First-principles data

The band of the Si-O stretch of O bonded to Ru and Si (one mode per cell) at the reacting site before the step O-Ru(EtCp)* + N2H4 → O-Ru(NHNH2)* + EtCpH (earlier: Ru(EtCp)(dmpd) binds at O-H and loses dmpd as Hdmpd; dmpd = 2,4-dimethylpentadienyl) on α-cristobalite SiO2(101) surface with 4.9 single silanol groups per nm² (1.6 nm² cell) was studied in rev-vdW-DF2 (remark: such values missed their lab check in r2SCAN+rVV10), where its harmonic vibrational frequency equals 982 cm⁻¹.